MoVSi (space group P4/nmm) was studied in HSE12, where its theoretical bandgap equals 0.00 eV.
Within PBEsol, tetragonal BeCaSi2As4 (space group I-4) is found to have a frequency of the lowest Γ-point optical mode (negative values denote imaginary frequencies) of 48.74 cm-1.
Within HSE06+D3(BJ), α-AuO2F6 (at 2 GPa) is found to have a total magnetic moment per atom of 0.11 Bohr magnetons per atom.
Within r2SCAN+D3(BJ), tetragonal TiCdLi2O4 (space group I-4) is found to have an ε(0) of 7.8.
Within r2SCAN+D3(BJ), orthorhombic SnCaO2 (space group Pmmn) is found to have a reciprocal of the direction-averaged inverse hole effective mass of 0.758 m_e.
Within PBEsol, Rb2MgSiS4 (space group I-42m) is found to have a volume of 24.7 Å³/atom.
tetragonal Mg3BeSe4 (space group I-42m) was studied in HSE06 (remark: without LO-TO splitting), where its top zone-centre optical mode equals 461 cm-1.
Within PBEsol, TiIr7 (space group Fm-3m) (+1% biaxial strain in the (001) plane) is found to have a frequency of the lowest Γ-point optical mode (negative values denote imaginary frequencies) of 100.0 cm-1.
Within DSH, CsAgSnCl6 (space group P312) is found to have a theoretical bandgap of 6.02 eV.
hexagonal NiIrLa (space group P-6m2) was studied in BLYP, where its mean Fermi speed equals 1.628 10⁵ m/s.
Within HSE06, tetragonal AuNb5 (space group P4/mmm) is found to have a theoretical bandgap of 0.00 eV.
Within r2SCAN-L, tetragonal AlTaC2 (space group P4/mmm) (on the lattice of HfAlC2) is found to have an electronic density of states near the Fermi level (within about 0.2 eV) of 0.237 states/eV per atom and a mean Fermi speed of 4.788 10⁵ m/s.